Calculated properties

We ran DFT (r2SCAN) on tetragonal Ni₂AuIn (No. 123) and found that its calculated band-gap energy (incl. SOC) is 0.00 eV.
When orthorhombic ScZrAu₆ (No. 25) is calculated with DFT (r2SCAN), the calculated band-gap energy (incl. SOC) is 0.00 eV.
We ran DFT (r2SCAN) on U2Cr30P19 (P-6) and found that its calculated band-gap energy (incl. SOC) is 0.00 eV.
When triclinic Ni₃RhIr (No. 2) is calculated with DFT (r2SCAN), the calculated band-gap energy (incl. SOC) is 0.00 eV.
When orthorhombic CoIr₆Ga₅ (No. 71) is calculated with DFT (r2SCAN), the calculated band-gap energy (incl. SOC) is 0.00 eV.
When tetragonal YHfCu (No. 139) is calculated with DFT (r2SCAN), the calculated band-gap energy (incl. SOC) is 0.00 eV.
We ran hybrid DFT (HSE06) on triclinic ordered Ge₀.₀₆₂₅Si₀.₉₃₇₅ (No. 1) and found that its calculated band-gap energy (incl. SOC) is 1.10 eV.
When tetragonal Th₃Ge₂ (No. 127) is calculated with DFT (r2SCAN), the calculated band-gap energy (incl. SOC) is 0.00 eV.
We ran r2SCAN+rVV10 on Cs3Pb2NpSe6 (C2/m) and found that its calculated band-gap energy (incl. SOC) is 0.12 eV.
When tetragonal Ta₄FeGe₃ (No. 140) is calculated with DFT (r2SCAN), the calculated band-gap energy (incl. SOC) is 0.00 eV.
When orthorhombic Te (No. 58) is calculated with hybrid DFT (HSE06), the calculated band-gap energy (incl. SOC) is 0.00 eV. Experimentally, Te (trigonal) has a band gap of 0.33 eV (10 K, direct, polarization parallel to c, interband magnetoabsorption).
When orthorhombic HfMn₅Al₇ (No. 44) is calculated with DFT (r2SCAN), the calculated band-gap energy (incl. SOC) is 0.00 eV.